First-principles data

Calculations on trigonal SrSiTaVO8 (space group P3, no. 143) with mBEEF (remark: doubtful) yield a hole eff. mass (directional harmonic avg.) of 2.154 m₀.

Calculations on zinc-blende magnesium selenide (+1.12% shear deformation between [001] and [110]) with GLLB-SC yield a hole eff. mass (directional harmonic avg.) of 0.631 m₀.

Calculations on cubic YCoZn4 (space group F-43m, no. 216) (pressurized to 7.5 GPa) with PBEsol yield a hole eff. mass (directional harmonic avg.) of 0.196 m₀.

With PBEsol, we obtain for A-type lanthanum sesquioxide (-2% [11-20] uniaxial strain) a hole eff. mass (directional harmonic avg.) of 1.353 m₀, a strain energy Es of 1.956 meV atom⁻¹ and a longitudinal stress in uniaxial tension (+) or compression (−) of -1.930 GPa.

With revTPSS, we obtain for tetragonal Mg4S2SeTe (space group P-4m2, no. 115) a hole eff. mass (directional harmonic avg.) of 0.666 m₀.

Calculations on Ba3SSe2 (space group Immm) (+4.5% shear strain between [001] and [100]) with r2SCAN yield a hole eff. mass (directional harmonic avg.) of 0.563 m₀, a strain energy Es of 8.604 meV atom⁻¹ and a shear stress σs of 1.734 GPa.

With PBEsol, we obtain for ilmenite-type zinc metasilicate a hole eff. mass (directional harmonic avg.) of 2.213 m₀.

With GLLB-SC, we obtain for orthorhombic indium(II) sulfide (InS) (space group Pnnm, no. 58) (+1.5% [100] uniaxial strain) (remark: doubtful) a hole eff. mass (directional harmonic avg.) of 0.882 m₀.

Calculations on cubic NaAg2AlF6 (space group Fm-3m, no. 225) (pressurized to 4.5 GPa) with LDA yield a hole eff. mass (directional harmonic avg.) of 3.175 m₀.

Calculations on rhombohedral InAl6As3Sb4 (space group R3m, no. 160) with r2SCAN yield a hole eff. mass (directional harmonic avg.) of 0.231 m₀.

Calculations on cubic Ba2LaSbO6 (space group Fm-3m, no. 225) with PBEsol+SOC (remark: doubtful) yield a hole eff. mass (directional harmonic avg.) of 1.659 m₀.

Calculations on orthorhombic Ge2SSe (space group Pmn21, no. 31) ((010) biaxial strain, ε = +1.6%) with MS2 yield a hole eff. mass (directional harmonic avg.) of 2.558 m₀.

Calculations on Pb5HgS6 (space group C2/m) (+0.8% biaxial strain in the (001) plane) with PBEsol yield a hole eff. mass (directional harmonic avg.) of 0.301 m₀, a strain energy Es of 0.632 meV atom⁻¹ and a mean in-plane normal stress in the tension-positive convention of 0.570 GPa.

Calculations on cubic Cd4Ga6O12S (space group I-43m, no. 217) with LDA (remark: doubtful) yield a hole eff. mass (directional harmonic avg.) of 0.791 m₀.

Measurements on unstrained GaP (F-43m) find a hole mass of 0.6 m_e (single value). With EV93, we obtain for wurtzite gallium monophosphide (space group P63mc, no. 186) (+3% shear deformation between [1-100] and [0001]) a hole eff. mass (directional harmonic avg.) of 0.333 m₀.

When GaAs (F-43m) is measured, the hole mass is 0.51 m_e (300 K). Calculations on wurtzite GaAs (space group P63mc) with LDA yield a hole eff. mass (directional harmonic avg.) of 0.090 m₀ and a median energy of optical excitations of 3.666 eV.

With r2SCAN, we obtain for monoclinic SrCaFeN2 (space group C2/m, no. 12) (-0.75% [100] uniaxial strain) a hole eff. mass (directional harmonic avg.) of 2.071 m₀, a largest atomic spin magnetic moment of 2.819 Bohr magnetons, a strain energy Es of 0.167 meV atom⁻¹ and a longitudinal stress in uniaxial tension (+) or compression (−) of -0.232 GPa.

With SOGGA11, we obtain for triclinic C8H14O4 (space group P1, no. 1) (pressurized to 2 GPa) (remark: doubtful) a hole eff. mass (directional harmonic avg.) of 4.423 m₀.

Calculations on CsInSnF6 (space group P312) with TASK (remark: doubtful) yield a hole eff. mass (directional harmonic avg.) of 5.797 m₀.

Calculations on monoclinic C7H11NO4 (space group P21, no. 4) (pressurized to 4 GPa) with LDA yield a hole eff. mass (directional harmonic avg.) of 2.111 m₀.

With r2SCAN, we obtain for monoclinic KScS2 (space group C2, no. 5) (constrained to the KAlS2 lattice) (remark: doubtful) a hole eff. mass (directional harmonic avg.) of 1.928 m₀.

With PBEsol, we obtain for monoclinic Na2Li2HfS2O2 (space group C2/m, no. 12) a hole eff. mass (directional harmonic avg.) of 0.632 m₀.

Calculations on cubic KVCl6 (space group F-43m, no. 216) (+1% [111] uniaxial strain) with HSE06 (remark: doubtful) yield a hole eff. mass (directional harmonic avg.) of 1.881 m₀.

With r2SCAN+D4, we obtain for triclinic C14H10As4 (space group P-1, no. 2) a hole eff. mass (directional harmonic avg.) of 0.760 m₀.